Simulation summary

At the r²SCAN0 level, SiGe (space group Pmma) (remark: doubtful: it includes the strain energy of another functional's geometry) shows a total energy with respect to the P4322-ordered phase of -0.034 meV/atom.